Computed values

Molybdenum at the silicon position (Mo_Si) in HfSiO4 (hafnium orthosilicate) in I4_1/amd was studied in r2SCAN meta-GGA (remark: the spin is unsure), where its unpaired electrons (charge +2) equals 0.0, its unpaired electrons (charge +1) equals 1, its unpaired electrons (charge 0) equals 2, its unpaired electrons (charge -1) equals 3, its unpaired electrons (charge -3) equals 3 and its unpaired electrons (charge -4) equals 2.

Within r2SCAN meta-GGA, sodium at an interstitial site (Na_i) in ordered Hf0.5Zr0.5O2 in P2_1 (ordered phase of the alloy) (remark: a lower state may be missing) is found to have a unpaired electrons (charge +1) of 0.0 and a unpaired electrons (charge 0) of 1.

Copper at the zirconium position (Cu_Zr) in t-zirconium dioxide was studied in r2SCAN meta-GGA (remark: the spin is unsure), where its unpaired electrons (charge +6) equals 1, its unpaired electrons (charge +5) equals 0.0, its unpaired electrons (charge -2) equals 1 and its unpaired electrons (charge -3) equals 0.0.

Within r2SCAN+rVV10, interstitial C in h-BN in P63/mmc (remark: the spin is unsure; a lower state may be missing) is found to have a unpaired electrons (charge +2) of 0.0, a unpaired electrons (charge +1) of 1, a unpaired electrons (charge -1) of 1, a unpaired electrons (charge -2) of 0.0, a local moment on the C atom (charge +1, in its PAW sphere) of 0.47 μB and a local moment on the C atom (charge -1, in its PAW sphere) of 0.44 μB.

Mg on B's site in Al7BN8 in Cm (an ordered alloy) was studied in r2SCAN meta-GGA, where its unpaired electrons (charge 0) equals 1 and its unpaired electrons (charge -1) equals 0.0.

Within r2SCAN+rVV10, carbon at an interstitial site (C_i) in 2H-molybdenum disulphide in P6_3/mmc (remark: the spin is unsure; a lower state may be missing) is found to have a unpaired electrons (charge -1) of 1, a unpaired electrons (charge -2) of 0.0 and a local moment on the C atom (charge -1, in its PAW sphere) of 0.01 μB.

Nitrogen at the oxygen position (N_O) in tetragonal BTO in P4mm (Wyckoff position 2c, coordinated by 2 Ti at an average distance of 1.99 Å) was studied in r2SCAN meta-GGA (remark: the perfect host is probably unstable at 0 K; the spin is unsure), where its unpaired electrons (charge +5) equals 0.0, its unpaired electrons (charge +4) equals 1, its unpaired electrons (charge +2) equals 1, its unpaired electrons (charge 0) equals 1, its unpaired electrons (charge -1) equals 0.0 and its local moment on the N atom (charge +4, in its PAW sphere) equals 0.33 μB.

Molybdenum at the aluminum position (Mo_Al) in ordered Sc0.125Al0.875N in Cm (chemically ordered alloy, 2a site, 4 N neighbors, mean bond length 1.91 Å) was studied in r2SCAN meta-GGA (remark: the spin is unsure), where its unpaired electrons (charge +3) equals 0.0, its unpaired electrons (charge +2) equals 1, its unpaired electrons (charge +1) equals 2, its unpaired electrons (charge 0) equals 3, its unpaired electrons (charge -1) equals 4 and its unpaired electrons (charge -2) equals 3.

Within r2SCAN+rVV10, sulfur at the antimony position (S_Sb) in AlSb (aluminum antimonide) is found to have a unpaired electrons (charge +1) of 0.0, a unpaired electrons (charge 0) of 1 and a local moment on the S atom (charge 0, in its PAW sphere) of 0.05 μB.

Y on Mg's site in MgO in Fm-3m was studied in r2SCAN meta-GGA, where its unpaired electrons (charge +1) equals 0.0 and its unpaired electrons (charge 0) equals 1.

Within r2SCAN meta-GGA, indium at the titanium position (In_Ti) in rutile titania in P4_2/mnm is found to have a unpaired electrons (charge 0) of 1 and a unpaired electrons (charge -1) of 0.0.

Within r2SCAN meta-GGA, beryllium at the indium position (Be_In) in ZnInGaO4 (indium gallium zinc oxide) in R3m is found to have a unpaired electrons (charge +3) of 0.0, a unpaired electrons (charge +2) of 1, a unpaired electrons (charge +1) of 0.0, a unpaired electrons (charge 0) of 1, a unpaired electrons (charge -1) of 0.0 and a local moment on the Be atom (charge +2, in its PAW sphere) of -0.01 μB.

Within r2SCAN+rVV10, Sc on W's site in 2H-WSe2 in P63/mmc (remark: the spin is unsure) is found to have a unpaired electrons (charge -2) of 1, a unpaired electrons (charge -3) of 0.0 and a local moment on the Sc atom (charge -2, in its PAW sphere) of 0.07 μB.

Within r2SCAN meta-GGA, zirconium at the yttrium position (Zr_Y) in rhombohedral yttrium oxyfluoride in R-3m (remark: the spin is unsure) is found to have a unpaired electrons (charge +1) of 0.0, a unpaired electrons (charge 0) of 1, a unpaired electrons (charge -2) of 1, a local moment on the Zr atom (charge 0, in its PAW sphere) of 0.49 μB and a local moment on the Zr atom (charge -2, in its PAW sphere) of 0.57 μB.

Within r2SCAN meta-GGA, carbon at the nitrogen position (C_N) in alpha-silicon nitride in P31c (at the 2a Wyckoff position with 3 Si nearest neighbours, average distance 1.73 Å) is found to have a unpaired electrons (charge +1) of 0.0, a unpaired electrons (charge 0) of 1, a unpaired electrons (charge -1) of 0.0 and a local moment on the C atom (charge 0, in its PAW sphere) of 0.39 μB.

Interstitial Cl in 3C-SiC in F-43m was studied in r2SCAN meta-GGA (remark: the spin is unsure; a lower state may be missing), where its unpaired electrons (charge +1) equals 0.0, its unpaired electrons (charge 0) equals 1 and its local moment on the Cl atom (charge 0, in its PAW sphere) equals 0.01 μB.